Calculated properties

Al2Cu (space group P-3m1) (+2% biaxial strain in the (0001) plane, other dimensions held) was studied in PET-OMat-S (machine-learned potential), where its strain-induced change in total energy equals 7.286 meV atom⁻¹ and its average in-plane stress (tensile positive) equals 3.780 GPa.
Within WC, tetragonal titania (space group P4₂/nmc, No. 137) is found to have a calculated E_g of 2.4 eV. As measured, TiO2 (TiO2(B)) has a band gap of 3.0 eV (n-type).
MnFe6Co (space group P4/mmm) (P4/mmm order with 100% unlike pairs) was studied in r2SCAN+rVV10, where its DOS near E_F (about ±0.4 eV) equals 0.725 states/eV per atom, its spin polarisation near the Fermi level equals -43.75 % and its maximum local spin moment equals 3.057 μ_B.
Within DFT-PBEsol, Mn2AlSb (space group P21) is found to have a DOS near E_F (about ±0.2 eV) of 0.529 states/eV per atom, a spin polarisation near the Fermi level of -38.88 % and a maximum local spin moment of 2.417 μ_B.
Within DFT-PBE, tetragonal SrPbTi₂O₆ (space group I4mm, No. 107) (uniaxial [100] strain of -0.75%) is found to have a cell volume per atom of 13 Å³/atom.
Within PET-OMat-S (machine-learned potential), TaNb2C3 (space group C2/m) is found to have a cell volume per atom of 11 Å³/atom.
triclinic ordered SnGeTe₂.₂₅S₀.₇₅ (space group P1, No. 1) (uniaxial [100] strain of -3%) was studied in HSE06@PBE (remark: doubtful: the k-points may have missed a band edge, or a crossing of bands), where its calculated E_g equals 0.7 eV.
Within DFT-PBE, cubic SrMn₃V₄O₁₂ (space group Im3̄, No. 204) is found to have a mass density of 5.170 g/cm3, a mean NN distance of 2.011 Å, an a of 7.467 Å and a ⟨d⟩ from the Sr site to its 12 NNs of 2.675 Å.
cubic RhAl₃ (space group Pm3̄m, No. 221) (uniaxial [111] strain of +2%) was studied in PET-OMat-S (machine-learned potential) (remark: without LO-TO splitting), where its ω_max(Γ) equals 362 1/cm.
Within DFT-r2SCAN, VTiCN (space group Cm) is found to have a DOS near E_F (about ±0.4 eV) of 0.423 states/eV per atom.
Within r2SCANh, cubic Na₂AgScF₆ (space group Fm3̄m, No. 225) is found to have a calculated lowest direct band-gap energy E_dir of 3.525 eV.
tetragonal ordered Hf₀.₂Zr₀.₈N (space group I4/m, No. 87) (-1.5% [001] uniaxial strain, lateral dimensions fixed) was studied in PET-MAD-S 1.6 (machine-learned potential), where its strain-induced change in total energy equals 4.405 meV atom⁻¹ and its axial stress under uniaxial loading (tensile positive) equals -7.982 GPa.